ordered MoSe$_{1.5}$Te$_{0.5}$ in P3m1, trigonal, +0.8% (0001) biaxial strain | PBE+D3(BJ) (remark: without LO-TO splitting) | maximum zone-center phonon frequency (no LO-TO splitting): 340 1/cm
L12 Fe$_3$Pt in Pm$\bar{3}$m, cubic, +2% biaxial strain parallel to (001), zero out-of-plane strain | CHGNet 0.3.0 (machine-learned potential) (remark: without LO-TO splitting) | maximum zone-center phonon frequency (no LO-TO splitting): 118 1/cm